DFT results

gaseous LaCl3(NMe3)⁻, doublet, anion of: trichloro(trimethylamine)lanthanum by ωB97X-D3(BJ) => maximum Cl–La–N valence angle 170 deg